Computed values

crystal, system, theory, remark, "Al 2p3/2 core ionization energy (relative to the vacuum level of the surface with no adsorbate, calibrated using one experimental peak) [eV]"
hydroxyl-covered (0001) face of alpha-Al2O3 bearing 15.3 bridged OH groups per square nanometre, "Al atom (bonded to 3 O, and to O of the surface) of intact adsorbed Al(OiPr)3, adsorption density 0.73 nm⁻²", PBEsol ΔSCF on r2SCAN+rVV10 geometries, "its lab check passed, but had no case like this; its calibration, in a metal, may not carry over", 78.09